{"formula": "silicon vacancy on the silicon-terminated (101̄0) face of C40-type TaSi₂", "case": "lowest-energy displacement pattern found for the top atoms in the termination's own unit cell", "xc": "RPBE", "remark": "the same calculation in r2SCAN missed its lab check on pure metals' adatoms; a lower form of the defect may exist; this form of the face wouldn't be stable in equilibrium", "Em (∥ [010]) [eV]": 1.06, "diffusion activation energy parallel to [010], including the defect formation energy, for the stoichiometric crystal at 300 °C [eV]": 1.30, "barrier height for migration crosswise to [010] [eV]": 2.03, "Arrhenius activation energy for diffusion (formation + migration) at right angles to [010], stoichiometric material at 300 °C [eV]": 2.27}